Calculations on monoclinic CaGa2TeO6 (C2/c, monoclinic) with DFT (r2SCAN) yield a volume of 13.5 Å³ per atom.